Computed values

At the r2SCAN level, an O atom (of a hydroxyl; neighbours Zn at 1.95 Å (which has 4 O), Zn at 2.00 Å (4 O); H at 0.983 Å; 0.98 Å from the defect) at interstitial H (charge +1; as a hydroxyl; nearest metals Zn at 2.4 Å, Zn at 2.6 Å, Zn at 3.1 Å, Ga at 3.1 Å and Zn at 3.1 Å) in amorphous Ga-Zn-O with Ga:Zn = 1:5 (remark: such values missed their lab check; a learned potential made the glass) shows a C_Q(¹⁷O) of 6.82 MHz and an asymmetry parameter of the nuclear quadrupole interaction of 0.54.

According to RPBE ΔSCF on r2SCAN+rVV10 geometries, an N atom (bonded to C and W, and to Ti of the surface) of intact adsorbed W(NtBu)2(NMe2)2 on clean C54-TiSi2(001) (surface coverage 0.64 nm⁻²) (remark: its lab check passed, but had no case like this; the thin slab distorts; the surface is metastable, as it has a lower form; partly dissociated, with a bond stretched by over 18%; a bond of the surface opens) has a N 1s BE (vs. EF, one-point calibration to experiment) of 396.43 eV.

At the PBEsol ΔSCF on r2SCAN+rVV10 geometries level, a surface O atom (bonded to 2 Zr, and to Ta of the adsorbate; 0.1 Å above the adsorbate-free surface's top heavy atom) beside intact adsorbed Ta(NMe2)5 on bare monoclinic ZrO2(-111) (coverage 0.75 per nm²) (remark: its lab check passed, but had no case like this; partly dissociated, with a bond stretched by over 18%) shows an O 1s core-level binding energy (CLBE, from the surface's pre-adsorption vacuum level, aligned to one measured peak) of 535.13 eV and a ΔEB(O 1s) relative to the substrate line of -0.21 eV.

According to r2SCAN, Al at the Si position paired with C at the Si position (Al_Si–C_Si) in β-N4Si3 (most stable geometry for each charge state) (remark: the supercell may bias an open shell's anisotropy; not checked against measurements) has a minimum principal component of the elastic dipole tensor for q = 0 (positive = expansive) of -12.1 eV, an intermediate eigenvalue of the elastic dipole tensor in charge state 0 (positive for lattice expansion) of -2.6 eV and a maximum eigenvalue of the elastic dipole tensor Pij for q = 0 (positive = expansive) of 12.5 eV.

According to r2SCAN molecular dynamics, one impact of a neutral 25 eV Ar atom on (0001) surface of α-quartz SiO2 bearing 9.7 geminal silanols per nm² (incident along the normal, aimed at a point 0.1 Å from the highest Si atom, on a line that passes 1.36 Å from O at the top and 1.42 Å from O 0.2 Å below the top, slab at 0 K, depths below the host's highest atom, negative above it) (remark: the total energy wasn't well conserved; one trajectory, not a mean) has a projectile KE after 60.6 fs of 1.21 eV, a projectile KE after 84.6 fs of 1.33 eV, a projectile KE after 108.6 fs of 1.34 eV, a projectile KE after 132.6 fs of 1.34 eV and a projectile KE after 156.2 fs of 1.34 eV.

According to RPBE, Zr substituting for Ni at the Σ9 (221)[1-10] symmetric tilt grain boundary in CsCl-type NiAl (areal density of 1 Zr per 0.25 nm² of interface, extension normal to the interface at 0 K, in-plane cell vectors frozen, 56-site bicrystal, minimum width 4.0 Å, interfaces 14 Å apart, strain relative to the Zr-free bicrystal length, tensile stress positive) (remark: a lower structure of the boundary may exist; not fully relaxed; a rearranged structure's, as it has already given way in part) has a normal stress at 27% strain of 10.7 GPa.

At the RPBE//rev-vdW-DF2 level, the reaction Ni(CH2CHCH2)2* → Ni(CH2CHCH2)* + CH2CHCH2* on Si-terminated NiSi2(111) precovered with 5.2 CH3 per nm² (simulation cell of 1.15 nm² in the surface plane) (remark: the barrier may be too high, as the path starts above the reactants' lowest state; the saddle has no imaginary mode on a rigid slab) shows an apparent activation energy relative to the gas-phase reactant of 0.84 eV and a transition-state energy relative to that on the clean surface, both referenced to the gas phase of 2.28 eV.

According to rev-vdW-DF2 on r2SCAN+rVV10 geometries, one triplet O2 molecule in non-crystalline Zr2Al2O7 (lowest-energy site in one cell, centered 2.23 Å from the nearest atom of the pristine glass, shortest O–O contact 2.29 Å) (remark: not checked against measurements; a learned potential made the glass; bonds of the glass change; the search can miss sites where the gas takes an electron or reacts) has a binding energy of the dissolved species in the host (free gas as zero, negative if bound) of 0.80 eV.

According to HSE06 ΔSCF on r2SCAN geometries, Cl at the C position paired with P at the Si position (Cl_C–P_Si) in 4H-CSi (P6_3mc, hexagonal) (4H polytype, charge +2, on the C site with 4 Si at 1.89 Å and the Si site with 4 C at 1.89 to 1.90 Å, atom: C with 1 P at 1.80 Å and 3 Si at 1.91 to 1.92 Å, 1.8 Å from the defect) (remark: such values missed their lab check) has a C 1s binding energy shift with respect to the corresponding site in the pristine bulk of 1.36 eV and a C 1s XPS chemical shift vs. the mean of all carbon sites in the defect-free crystal of 1.34 eV.

According to r2SCAN+rVV10, the reaction O-H* + Sn(NMe2)4 → O-Sn(NMe2)3* + HNMe2 (first ligand exchange) on m-HfO2(-111) carrying 2.3 terminal OH/nm², 2.3 bridging OH/nm² and 2.3 H2O/nm² (1.31 nm² slab cell) has a Bader atomic charge Q(H) of the reacting atom in the transition-state structure of 0.57 e, a Bader atomic charge Q(Sn) of the reacting atom in the transition-state structure of 2.24 e and a Bader atomic charge Q(N) of the reacting atom in the transition-state structure of -1.18 e.

At the r2SCAN level, the Sn_Si substitutional defect at the (011) twin boundary of MnP-type NiSi (1.51 solutes per nm² of boundary) shows a nearest-neighbor Sn-Ni distance (shortest) of 2.44 angstrom, a nearest-neighbor Sn-Si distance (shortest) of 2.79 angstrom, a Sn solute Bader net charge of 0.60 e and an expansion normal to the boundary relative to the clean boundary of 0.14 angstrom.

At the rev-vdW-DF2 level, H2O* dissociation to OH* + H* on Cl/Mo(110) with 5.3 Cl atoms/nm² (simulation cell of 1.12 nm² in the surface plane) shows a breaking O-H bond distance at the TS of 1.24 angstrom, a ν_imag of the transition state (magnitude, slab frozen) of 1271 cm^-1, a Q_ads^TS (Bader, net) of -0.39 e and a ΔZPE‡ (forward) of -0.19 eV.

At the r2SCAN+rVV10 level, the etch step I2(g) → I (on a further Si) + I (on a further Si), with the surface's Si-Si parted, and Si-H formed (the first reaction of I2 near the Si-Si back bond of (*Si)(*SiH)2SiI) on Si(110), with one H on each top Si atom (1.25 nm² cell) shows a barrier ZPE correction (referenced to the adsorbed initial state) of 0.00 eV, a ΔE_ZPE of the transition state vs. separated reactants of 0.01 eV, a zero-point contribution to the adsorption energy of the reactant of 0.01 eV and a ΔZPE_rxn (separated reactants → product) of 0.01 eV.

According to transition-state theory with Eckart tunneling on ωB97M-V//ωB97X-D3(BJ), the reaction of SiHCl3 with CH3CH2OH to form SiCl3OCH2CH3 and H2 in the gas phase (remark: this method missed its lab check on rates) has a log₁₀ reaction probability per collision (100 °C, high-pressure limit) of -20.6, a log₁₀ reaction probability per collision (200 °C, high-pressure limit) of -17.6, a log₁₀ reaction probability per collision (300 °C, high-pressure limit) of -15.6 and a log₁₀ reaction probability per collision (400 °C, high-pressure limit) of -14.1.

At the PBEsol level, aluminum diffusion along the Σ5 (210)[001] symmetric tilt grain boundary in fcc rhodium (remark: the same calculation in r2SCAN missed its lab check) shows a relative stability of substitutional Al (energy above the lowest-energy Al state there) of 0.00 eV, an energy of substitutional Al paired with an Rh-site vacancy, relative to the lowest-energy Al state there of 1.25 eV and an energy of the Al interstitial/interstitialcy relative to the lowest-energy Al configuration there of 0.59 eV.

At the r2SCAN level, C on O's site with added H near the interface of amorphous Al2O3 on β-Ga2O3(-201) (site 3.4 Å deep in the β-Ga2O3 layer from interface 1) (remark: one site in one model; includes a wider rearrangement of the stack; an unsure charge correction; not checked against measurements) shows a binding energy Eb referenced to an isolated H atom, positive for a bound state, with the defect charge unchanged at +3 of 3.20 eV.

At the ωB97M-V//r2SCAN+rVV10 level, the reaction NH3(g) → NH2* + H* (dissociative adsorption; NH2 goes to the Ga atom and H to the N atom) at two top atoms that face each other across a trough (bare Ga and bare N) on clean GaN (10-10) facet (1.32 nm² slab cell) (remark: r2SCAN+rVV10 missed its lab check on barriers) shows an Ea (relative to the adsorbed state) of 0.29 eV, an energy of the transition state above the separated reactants of -1.33 eV and a ΔE‡_rev of 0.38 eV.

At the DD-PBE0 on HSE06 geometries level, Si at the Al position paired with Zr at the Al position (Si_Al–Zr_Al) in alpha-Al2O3 (R-3c, rhombohedral) (charge -1, spin 1/2, about C1 symmetry, nucleus: Al with 6 O at 1.71 to 2.15 Å, 3.38 Å from the atom with the most spin) (remark: this charge is never the stable one; the isotropic part lacks core polarization) shows an isotropic ²⁷Al HFCC of 15.1 MHz and a b(²⁷Al) = (A∥ − A_iso)/2 of 1.02 MHz.

According to RPBE + transition-state theory with a kT/h prefactor, a threefold-coordinated Si atom with one dangling bond and three Si neighbours, near the interface between HfO2 and Si(001) (0.7 Å into the Si from interface 2, the lower (001) face of Si against HfO2, total charge 0, reaction: Si-H + H′2 → Si-H′ + HH′) (remark: one path at one site in one model; the same calculation in HSE06 missed its lab check) has a log₁₀ of the forward reaction rate (s⁻¹) including zero-point energy at 125 °C of -9.3, a log₁₀ of the forward reaction rate (s⁻¹) including zero-point energy at 400 °C of 0.0, a log10 of the reverse-reaction rate per second with zero-point vibrational energy correction, 125 °C of -2.9 and a log10 of the reverse-reaction rate per second with zero-point vibrational energy correction, 400 °C of 3.8.

According to r2SCAN+rVV10, the reaction Ge-Se + H2O → Ge-OH + H-Se of one molecule with one Ge-Se bond in non-crystalline GeSe (minimum over the sampled bonds of this type) (remark: barely checked against measurements; a learned potential made the glass; probably about 0.2 eV too low, to judge by coupled cluster on molecules) has a transition-state energy relative to the gas-phase molecule and pristine glass of 0.43 eV.

At the r2SCAN level, an O atom (bonded to 3 In and 1 Zn; 2.95 Å from the defect) at interstitial H (charge +1; as a hydroxyl; nearest metals In at 2.6 Å, Zn at 2.6 Å, In at 2.7 Å, In at 2.7 Å and In at 3.0 Å) in amorphous In-Zn-O with In:Zn = 2:1 (remark: such values missed their lab check; a learned potential made the glass; includes a lasting rearrangement of the glass) shows a C_Q(¹⁷O) of 1.93 MHz and an asymmetry parameter of the nuclear quadrupole interaction of 0.15.

According to B3LYP-D4/C-PCM, SiH(GeH3)2-OH(aq) (bond at the dash intact, prior to any attack) has a r(Si–O_leaving) of 1.675 angstrom.

At the G0W0@ωB97X-D3(BJ)//ωB97X-D3(BJ) level, gaseous Nb(NtBu)Cl2 (name: (tert-butylimido)dichloroniobium) (remark: not checked against measurements) shows a BE of occupied level 7 (levels counted from the highest, degeneracies grouped) of 13.0 eV, a BE of occupied level 8 (levels counted from the highest, degeneracies grouped) of 13.0 eV, a BE of occupied level 9 (levels counted from the highest, degeneracies grouped) of 13.3 eV, a BE of occupied level 10 (levels counted from the highest, degeneracies grouped) of 13.3 eV, a BE of occupied level 11 (levels counted from the highest, degeneracies grouped) of 14.2 eV and a BE of occupied level 12 (levels counted from the highest, degeneracies grouped) of 15.6 eV.

At the PBE0-D4//rev-vdW-DF2 level, solid Al(C9H15O2)3 (C9H15O2 has SMILES CCCCC(C(C)=O)=C(C)[O-]) (molecular solid, P-1, 2 f.u. per primitive cell, assumed isostructural with the cobalt analogue) (remark: the same calculation in rev-vdW-DF2 missed its lab check on differences between like compounds) shows a static energy of sublimation ΔE_sub, phonons and molecular vibrations excluded of 167.0 kJ/mol, a latent heat of sublimation at 298 K, estimated by subtracting 2RT from the static energy of 162.0 kJ/mol and a ΔE_disp (D4 part of the static sublimation energy) of 181.1 kJ/mol.